Task: estimate the PBEsol result for randomly distributed substitutional C on N sites in TaN (space group Fm-3m) (defect-to-lattice-site ratio 12.0:100, corresponding to 24% of the nitrogen positions) (remark: the perfect host distorts too).
Answer: typical nearest-neighbor distance d(C–C) 3.09 Å, typical separation of C from its nearest N neighbour 3.00 Å, typical separation of C from its nearest Ta neighbour 2.14 Å, typical nearest-neighbor distance d(N–N) 2.93 Å, typical separation of N from its nearest Ta neighbour 2.18 Å and typical nearest-neighbor distance d(Ta–Ta) 2.92 Å

Task: estimate the PBEsol result for randomly distributed C interstitials in NiSi (space group Pnma) (3.1 for every 100 sites of the host lattice, starting from the site picked by a density functional theory search) (remark: the interstitials may not be on their most stable site).
Answer: typical nearest-neighbor distance d(C–C) 3.97 Å, typical separation of C from its nearest Ni neighbour 1.92 Å, typical separation of C from its nearest Si neighbour 1.83 Å, typical nearest-neighbor distance d(Ni–Ni) 2.61 Å, typical separation of Ni from its nearest Si neighbour 2.27 Å and typical nearest-neighbor distance d(Si–Si) 2.64 Å

Q: What does PBEsol give for randomly placed interstitial C atoms in CoSi (space group P213) (3.1 per 100 lattice sites) (remark: the interstitials may not be on their most stable site)?
A: The typical nearest-neighbor distance d(C–C) is 2.75 Å, the typical separation of C from its nearest Co neighbour is 1.87 Å, the typical separation of C from its nearest Si neighbour is 1.88 Å, the typical nearest-neighbor distance d(Co–Co) is 2.67 Å, the typical separation of Co from its nearest Si neighbour is 2.30 Å and the typical nearest-neighbor distance d(Si–Si) is 2.68 Å.

Task: estimate the PBEsol result for randomly placed C atoms on Si sites in NiSi2 (space group Fm-3m) (2.9 per 100 lattice sites, or 4% of the Si sites).
Answer: typical nearest-neighbor distance d(C–C) 3.59 Å, typical separation of C from its nearest Ni neighbour 2.22 Å, typical separation of C from its nearest Si neighbour 2.57 Å, typical nearest-neighbor distance d(Ni–Ni) 3.76 Å, typical separation of Ni from its nearest Si neighbour 2.31 Å and typical nearest-neighbor distance d(Si–Si) 2.65 Å

Q: What does PBEsol give for randomly distributed C interstitials in Ru (space group P63/mmc) (6.2 defects per 100 lattice sites)?
A: The typical nearest-neighbor distance d(C–C) is 3.27 Å, the typical separation of C from its nearest Ru neighbour is 1.98 Å and the typical nearest-neighbor distance d(Ru–Ru) is 2.60 Å.

Task: estimate the PBEsol result for a-Ru45Ta30C25 (rapidly cooled from the liquid state) (remark: a learned potential made the glass).
Answer: typical C–C NN distance 3.03 Å, typical C-to-nearest-Ta distance 2.16 Å, typical C-to-nearest-Ru distance 2.02 Å, typical Ta–Ta NN distance 2.95 Å, typical Ta-to-nearest-Ru distance 2.60 Å and typical Ru–Ru NN distance 2.62 Å

Task: estimate the PBEsol result for randomly distributed C interstitials in Cu (space group Fm-3m) (12.0 defects per 100 lattice sites).
Answer: typical nearest-neighbor distance d(C–C) 2.87 Å, typical separation of C from its nearest Cu neighbour 1.89 Å and typical nearest-neighbor distance d(Cu–Cu) 2.49 Å

Task: estimate the PBEsol result for randomly distributed C interstitials in WSi2 (space group I4/mmm) (5.8 defects per 100 lattice sites) (remark: the interstitials may not be on their most stable site).
Answer: typical nearest-neighbor distance d(C–C) 3.38 Å, typical separation of C from its nearest W neighbour 2.05 Å, typical separation of C from its nearest Si neighbour 1.85 Å, typical nearest-neighbor distance d(W–W) 3.16 Å, typical separation of W from its nearest Si neighbour 2.55 Å and typical nearest-neighbor distance d(Si–Si) 2.57 Å

Task: estimate the PBEsol result for randomly placed C vacancies in WC (space group P-6m2) (11.8 per 100 lattice sites, or 24% of the C sites).
Answer: typical nearest-neighbor distance d(C–C) 2.81 Å, typical separation of C from its nearest W neighbour 2.15 Å and typical nearest-neighbor distance d(W–W) 2.79 Å

Q: What does PBEsol give for randomly placed interstitial C atoms in Ti (space group P63/mmc) (12.0 per 100 lattice sites)?
A: The typical nearest-neighbor distance d(C–C) is 3.27 Å, the typical separation of C from its nearest Ti neighbour is 2.07 Å and the typical nearest-neighbor distance d(Ti–Ti) is 2.84 Å.

Q: What does PBEsol give for randomly placed interstitial C atoms in Al3Sc (space group Pm-3m) (5.8 per 100 lattice sites)?
A: The typical nearest-neighbor distance d(C–C) is 3.38 Å, the typical separation of C from its nearest Sc neighbour is 2.17 Å, the typical separation of C from its nearest Al neighbour is 2.02 Å, the typical nearest-neighbor distance d(Sc–Sc) is 4.01 Å, the typical separation of Sc from its nearest Al neighbour is 2.85 Å and the typical nearest-neighbor distance d(Al–Al) is 2.86 Å.

Task: estimate the PBEsol result for randomly distributed substitutional C on N sites in Ta2N (space group P-3m1) (defect-to-lattice-site ratio 12.1:100, corresponding to 36% of the nitrogen positions).
Answer: typical nearest-neighbor distance d(C–C) 3.09 Å, typical separation of C from its nearest N neighbour 3.08 Å, typical separation of C from its nearest Ta neighbour 2.16 Å, typical nearest-neighbor distance d(N–N) 3.09 Å, typical separation of N from its nearest Ta neighbour 2.16 Å and typical nearest-neighbor distance d(Ta–Ta) 2.97 Å